Calculated properties

Crystal & System & Method & Remark & Result \\
\hline
NH2/NH-terminated a-Si3N4 (4.3 NH2 nm⁻², 4.3 NH nm⁻²) & etch step (*N)Si(OH)3 + H2O(g) → *NH + Si(OH)4(g) (H2O breaking the last Si-N back bond; once the site has reacted with 2 H2O), reacting Si initially has nearest neighbors O at 1.62, 1.64 and 1.64 Å and N at 1.75 Å and loses its bond to the one at 1.75 Å, 1.16 nm² cell & transition-state theory on HSE06-D3(BJ)//r²SCAN+rVV10 with a CCSD(T) cluster correction & r2SCAN+rVV10 missed its lab check on barriers; its edge-sharing tetrahedra may be unusually reactive; one patch of a glass that a learned potential made; one site of one small amorphous model; the surface is metastable, as it has a lower form & log10 reaction rate (s⁻¹ per free site, from gas, 1 Torr, 25 °C) -20.3; log10 reaction rate (s⁻¹ per free site, from gas, 1 Torr, 250 °C) -10.7; log10 reaction rate (s⁻¹ per free site, from gas, 1 Torr, 600 °C) -5.5; log10(k/s⁻¹) for barrier crossing from the adsorbed state at 25 °C -16.8; log10(k/s⁻¹) for barrier crossing from the adsorbed state at 250 °C -4.5; log10(k/s⁻¹) for barrier crossing from the adsorbed state at 600 °C 2.1 \\
α-cristobalite SiO2(101) with 4.9 F per nm² & etch step (*O)SiF3 + H(g) → *OH + SiF3(g) (H• breaking the last Si-O back bond, from the O side; once the site has reacted with 2 HF), 1.63 nm² cell & transition-state theory on HSE06-D3(BJ)//r²SCAN+rVV10 with a ωB97M-V cluster correction & r2SCAN+rVV10 missed its lab check on barriers; a lower path may exist; semilocal DFT tends to lower or remove radicals' barriers & log10 reaction rate (s⁻¹ per free site, from gas, 1 Torr, 25 °C) -26.0; log10 reaction rate (s⁻¹ per free site, from gas, 1 Torr, 250 °C) -12.6; log10 reaction rate (s⁻¹ per free site, from gas, 1 Torr, 600 °C) -5.5 \\
(110) face of germanium capped with hydrogen atoms & reaction Si2H6(g) + H* → SiH3* + SiH4(g) (exchange with a surface group; the molecule's Si atom gives one of its own H atoms to the leaving group, and takes the surface's) at a surface Ge atom, surface supercell of 1.36 nm² & transition-state theory on RPBE//r²SCAN+rVV10 & not checked against measurements & base-10 logarithm of the per-site rate (s⁻¹, per free site) of barrier crossing from the gas at 1 Torr and 300 °C -13.6; base-10 logarithm of the per-site rate (s⁻¹, per free site) of barrier crossing from the gas at 1 Torr and 400 °C -11.1; base-10 logarithm of the per-site rate (s⁻¹, per free site) of barrier crossing from the gas at 1 Torr and 500 °C -9.3 \\
Si(100)-(2×1), with one H on each dimer atom & etch step (*Si)2(*SiH)SiF + HF(g) → (*Si)2SiF2 + *SiH2 (HF breaking the Si-Si dimer bond; biaxially strained by +2%), 1.23 nm² cell & transition-state theory on HSE06-D3(BJ)//r²SCAN+rVV10 & r2SCAN+rVV10 missed its lab check on barriers & log10 reaction rate (s⁻¹ per free site, from gas, 1 Torr, 25 °C) -16.5; log10 reaction rate (s⁻¹ per free site, from gas, 1 Torr, 250 °C) -8.0; log10 reaction rate (s⁻¹ per free site, from gas, 1 Torr, 600 °C) -3.4; log10(k/s⁻¹) for barrier crossing from the adsorbed state at 25 °C -12.0; log10(k/s⁻¹) for barrier crossing from the adsorbed state at 250 °C -1.5; log10(k/s⁻¹) for barrier crossing from the adsorbed state at 600 °C 4.1 \\
otherwise H-covered Si(001)-2×1, with one C atom in the nearest like top site that isn't bonded to the site & reaction Ge2H6(g) → GeH3* + GeH3* (dissociative adsorption) at the two atoms of one dimer (bare Si and bare Si), 2.36 nm² cell & transition-state theory on HSE06-D3(BJ)//r²SCAN+rVV10 with a ωB97M-V cluster correction & r2SCAN+rVV10 missed its lab check on barriers; a lower path may exist & base-10 logarithm of the per-site rate (s⁻¹, per free site) of barrier crossing from the gas at 1 Torr and 400 °C 0.0; base-10 logarithm of the per-site rate (s⁻¹, per free site) of barrier crossing from the gas at 1 Torr and 600 °C 0.4; base-10 logarithm of the per-site rate (s⁻¹, per free site) of barrier crossing from the gas at 1 Torr and 800 °C 0.8; base-10 logarithm of the per-site rate (s⁻¹, per free site) of barrier crossing from the gas at 1 Torr and 1000 °C 1.0; log10(k/s⁻¹) from the adsorbed state at 400 °C 7.3; log10(k/s⁻¹) from the adsorbed state at 600 °C 8.5 \\
clean Si(001)-2x1 & reaction H2O(g) → OH* + H* (dissociative adsorption; OH goes to the Si atom and H to the Ge atom) at neighbouring atoms of two dimers in one row (bare Si and bare Ge), surface supercell of 2.36 nm² & transition-state theory on HSE06-D3(BJ)//r²SCAN+rVV10 & r2SCAN+rVV10 missed its lab check on barriers; the path was followed in a higher electronic state & base-10 logarithm of the per-site rate (s⁻¹, per free site) of barrier crossing from the gas at 1 Torr and 400 °C 4.0; base-10 logarithm of the per-site rate (s⁻¹, per free site) of barrier crossing from the gas at 1 Torr and 600 °C 3.6; base-10 logarithm of the per-site rate (s⁻¹, per free site) of barrier crossing from the gas at 1 Torr and 800 °C 3.3; base-10 logarithm of the per-site rate (s⁻¹, per free site) of barrier crossing from the gas at 1 Torr and 1000 °C 3.2 \\
hydroxyl-covered α-Al2O3(0001) surface bearing 15.3 bridging OH groups nm⁻² & reaction (O)2Al(OiPr)* + H2O → (O)2Al(OH)* + iPrOH (co-reactant's ligand exchange; following O-H* + AlMe2(OiPr) → O-AlMe(OiPr)* + CH4 and then O-H* + O-AlMe(OiPr)* → (O)2Al(OiPr)* + CH4; the grafted Al is bonded to one Al, two O and one OH of the surface), surface supercell of 1.37 nm² & transition-state theory on rev-vdW-DF2//r²SCAN+rVV10 & r2SCAN+rVV10 missed its lab check on barriers; the products lie above the transition state & base-10 logarithm of the per-site rate (s⁻¹, per free site) of barrier crossing from the gas at 1 Torr and 100 °C 4.1; base-10 logarithm of the per-site rate (s⁻¹, per free site) of barrier crossing from the gas at 1 Torr and 200 °C 3.7; base-10 logarithm of the per-site rate (s⁻¹, per free site) of barrier crossing from the gas at 1 Torr and 300 °C 3.4; base-10 logarithm of the per-site rate (s⁻¹, per free site) of barrier crossing from the gas at 1 Torr and 400 °C 3.3; log10(k/s⁻¹) from the adsorbed state at 100 °C 6.7; log10(k/s⁻¹) from the adsorbed state at 200 °C 8.1 \\
bare amorphous InGaZnO4 & etch step CH3Cl(g) → CH3 (on 1 O) + Cl (on 2 Zn) (CH3Cl breaking its C-Cl bond), 1.16 nm² cell & transition-state theory on RPBE//r²SCAN+rVV10 & not checked against measurements; one patch of a glass that a learned potential made & log10 of the rate per empty site in s⁻¹ for gas-phase reactant at 1 Torr crossing the barrier at 250 °C -2.7; log10 of the rate per empty site in s⁻¹ for gas-phase reactant at 1 Torr crossing the barrier at 600 °C -0.6; log10(k/s⁻¹) from the adsorbed state at 25 °C 0.0; log10(k/s⁻¹) from the adsorbed state at 250 °C 5.2; log10(k/s⁻¹) from the adsorbed state at 600 °C 8.0 \\